compound, space group, method, lattice parameter a [Å], b [Å], c-axis length [Å], theoretical density [g/cm3], average nearest-neighbor distance ⟨dNN⟩ [Å]
orthorhombic ordered Ta0.5Nb0.5O2, "Pmn21, No. 31", r2SCAN, 2.905, 9.899, 4.933, 7.909, 1.991